monoclinic AuSn4Sb2 (C2/m, monoclinic) by PET-OMAD-S (machine-learned potential) -> heat of formation 0.00 eV/atom
Y3Ir2In4 (P-6) by r²SCAN -> heat of formation -0.78 eV/atom
orthorhombic MgCd2Y3Cu3 (Amm2, orthorhombic) by r²SCAN -> heat of formation -0.31 eV/atom
orthorhombic Co5NiAl6 (Immm, orthorhombic) by r²SCAN (remark: doubtful: it includes the strain energy of another functional's geometry) -> heat of formation -0.59 eV/atom
tetragonal CoNiCu3 (I4mm, tetragonal) by r²SCAN -> heat of formation 0.04 eV/atom
FeCo4PdPt5Cu (Pm) by HSE (remark: doubtful: the cell isn't fully relaxed) -> heat of formation -0.47 eV/atom
triclinic BiSb5Se4S2Te3 (P1, triclinic) by PET-OMat-S+D3(BJ) (machine-learned potential) -> heat of formation -0.22 eV/atom
Sc3AsSe2 (C2/m) by r²SCAN -> heat of formation -1.79 eV/atom
Rh4PtGa5 (P4/mmm) by GGA-PBEsol -> heat of formation -0.66 eV/atom
monoclinic AlGaS2I2 (Pc, monoclinic) by rVV10 -> heat of formation -0.97 eV/atom
hexagonal HfGe2 (P6_222, hexagonal) by r2SCAN+SOC (remark: doubtful: it includes the strain energy of another functional's geometry) -> heat of formation -0.42 eV/atom
GaAlIn4P3Sb3 (Pmm2) by GGA-PBEsol -> heat of formation -0.16 eV/atom
orthorhombic Mn4Ga4Al3In (Imm2, orthorhombic) by MACE-MPA-0 (machine-learned potential) -> heat of formation -0.16 eV/atom
Pd6CdGa (P-6m2) by optB86b-vdW -> heat of formation -0.32 eV/atom
triclinic Sr4Pt4InGaSn6 (P1, triclinic) by GGA-PBEsol -> heat of formation -0.76 eV/atom
tetragonal CeFe2P2 (I4/mmm, tetragonal) by r²SCAN -> heat of formation -0.87 eV/atom